Simulation summary

Q: What does transition-state theory on r2SCAN+rVV10 (no better than guessing on published processes) give for the initial uptake of MoCl5 after the inhibitor isopropanol (100 Pa; a full layer wherever it stays) on bare W(110) versus amorphous Si₃N₄ with surface densities of 4.3 nm⁻² NH₂ and 4.3 nm⁻² NH (precursor partial pressure 10 Pa) (remark: this method missed its lab check on sticking probabilities; first steps on ideal surfaces, not a film's selectivity; one patch of a glass that a learned potential made; the slab has a lower form; this approach missed its lab check on selectivity; uptake on Si3N4 is rough; uptake on W(110) is rough)?
A: The lg of the substrate-to-substrate uptake rate ratio, W(110) divided by Si₃N₄, T = 250 °C is 0.0, the lg of the substrate-to-substrate uptake rate ratio, W(110) divided by Si₃N₄, T = 400 °C is 0.1 and the lg of the substrate-to-substrate uptake rate ratio, W(110) divided by Si₃N₄, T = 550 °C is 0.5.